DFT results

Crystal  Space group  System  Theory  Result
HfSnSi2O8  P2  +1% equibiaxial strain in (010)  DFT (r2SCAN)  strain energy 1.629 meV atom⁻¹; ⟨σ∥⟩ (tension positive) 2.692 GPa
CuAl2-type Zr2Ni  -  -0.8% equibiaxial strain in (001)  EAM (force field)  strain energy 1.131 meV atom⁻¹; ⟨σ∥⟩ (tension positive) -1.263 GPa
BaSrTi2O6  R3m  +2% biaxial strain in the (0001) plane  PET-OMat-S+D3(BJ) (machine-learned potential)  strain energy 9.707 meV atom⁻¹; ⟨σ∥⟩ (tension positive) 5.858 GPa
Pt10Zn3Sn3  Amm2  +2.4% biaxial strain in the (100) plane, other dimensions held  DFT (PBEsol)  strain energy 22.20 meV atom⁻¹; ⟨σ∥⟩ (tension positive) 8.891 GPa
SiO2  C2  +0.75% biaxial strain in the (001) plane  BKS (force field)  strain energy 0.832 meV atom⁻¹; ⟨σ∥⟩ (tension positive) 1.006 GPa
In3Al2GaSe6  -  atomically thin sheet, uniaxial ε = +0.75% along the shortest lattice translation  DFT (PBE)  strain energy 0.292 meV atom⁻¹; in-plane uniaxial stress (+ tensile, − compressive) 0.402 N/m
CaSrNF  R3m  +1% biaxial (0001) strain at constant perpendicular cell length  vdW-DF-cx  strain energy 1.939 meV atom⁻¹; ⟨σ∥⟩ (tension positive) 1.751 GPa
InAlAsSb  Pmm2  +1.5% biaxial strain in the (100) plane  DFT (PBE)  strain energy 2.984 meV atom⁻¹; ⟨σ∥⟩ (tension positive) 1.301 GPa
Ni2Cu3  C2/m  +1.5% biaxial strain in the (100) plane  EAM (force field)  strain energy 3.972 meV atom⁻¹; ⟨σ∥⟩ (tension positive) 3.589 GPa
Al2SeS  -  atomically thin sheet, +2% in-plane biaxial strain  revPBE  strain energy 6.022 meV atom⁻¹; mean in-plane 2D stress (positive = tensile) 1.728 N/m
zinc-blende CdTe  F-43m  +1% uniaxial strain along [111]  bond-order (force field)  strain energy 0.534 meV atom⁻¹; uniaxial stress (tension positive) 0.504 GPa
klockmannite copper(II) selenide  P6_3/mmc  -1.6% equibiaxial strain in (0001)  PET-OMat-S (machine-learned potential)  strain energy 6.279 meV atom⁻¹; ⟨σ∥⟩ (tension positive) -3.200 GPa
CoNi2Ge6  I4/mmm  +0.5% equibiaxial strain in (001)  MACE-MPA-0 (machine-learned potential)  strain energy 0.456 meV atom⁻¹; ⟨σ∥⟩ (tension positive) 0.917 GPa
anti-La2O3-type Mg3Sb2  -  +1% biaxial (11-20) strain at constant perpendicular cell length  MS2  strain energy 1.626 meV atom⁻¹; ⟨σ∥⟩ (tension positive) 1.000 GPa
Ba3HfTi2O9  P4mm  uniaxially strained by -3% along [001], zero transverse strain  MACE-MPA-0 (machine-learned potential)  strain energy 9.064 meV atom⁻¹; uniaxial stress (tension positive) -8.486 GPa
Ge7C  P3m1  +0.8% equibiaxial strain in (0001)  DFT (PBEsol)  strain energy 1.304 meV atom⁻¹; ⟨σ∥⟩ (tension positive) 1.419 GPa